Computed values

Task: estimate the r²SCAN on r²SCAN+rVV10 geometries result for a surface Ti atom (bonded to 5 N, and to O of the adsorbate; 0.1 Å below the adsorbate-free surface's top heavy atom; one of 2 alike) beside intact adsorbed CF3COOH on bare TiN(100) (coverage 0.86 per nm²) (remark: at best metastable, as a reacted form is lower).
Answer: Bader effective charge of titanium in the ground state 1.86 e, Bader charge on core-ionised Ti, counting the hole's positive charge 1.48 e and range of initial-state Ti 2p3/2 core-level shifts among like atoms (max − min) 0.22 eV